Calculated properties

## Pd7PbP2 in I4/mmm, +1.2% biaxial strain in the (001) plane
r2SCAN meta-GGA results
energy difference ΔE with respect to the unstrained lattice: 3.806 meV atom⁻¹
average in-plane normal stress (+ tensile, − compressive): 3.133 GPa

## VS in Fm-3m
vdW-DF-cx results
remark: not the ground state
average DOS within approximately ±0.2 eV of the Fermi level: 1.694 states/eV per atom
Fermi velocity averaged over the Fermi surface: 1.566 10⁵ m/s
spin polarization near the Fermi level: 86.66 %
maximum site-projected spin moment: 2.451 μ_B

## Al4PAsSb2 in Cm, +1.5% uniaxial strain along [001]
MACE-MPA-0 (machine-learned potential) results
energy difference ΔE with respect to the unstrained lattice: 1.393 meV atom⁻¹
uniaxial stress (tension positive): 1.172 GPa

## Nb2Co3NiSi4 in P-4m2
PBEsol+DMFT results
calculated bandgap: 0.00 eV